{"formula": "amorphous indium gallium zinc oxide with an atomic ratio of In:Ga:Zn = 2:3:1", "case": "O atom (bonded to 2 Ga and 1 Zn at 1.83 to 2.05 Å), pristine, quenched model 8", "xc": "r2SCAN with semicore states", "remark": "such values missed their lab check; a learned potential made the glass", "quadrupole coupling C_Q of ¹⁷O [MHz]": 4.25}
{"formula": "amorphous indium gallium zinc oxide with an atomic ratio of In:Ga:Zn = 1:4:1", "case": "O atom (bonded to 2 Ga and 2 Zn; 3.11 Å from the defect) at interstitial H (charge -1; as a hydroxyl; nearest metals Ga at 2.4 Å, Ga at 2.6 Å, Zn at 2.7 Å, Ga at 2.8 Å and In at 3.0 Å)", "xc": "LAK on r2SCAN geometries", "remark": "such values missed their lab check; a learned potential made the glass; it may ionize in a larger cell; metals trap two of the electrons, and in HSE06 such forms are almost never as stable as charge +1", "quadrupole coupling C_Q of ¹⁷O [MHz]": -3.73}